Computed values

PBEsol predicts that the band of the Si-H stretch of SiH bonded to three Si (4 modes per cell) on Si(100)-2×1 saturated with one OH and one H per dimer (OH groups aligned on one side of the row) (1.2 nm² cell) (remark: not checked against measurements; rough, from few k-points) has an integrated IR absorption intensity per cell, summed over both in-plane polarisations of 77 km/mol.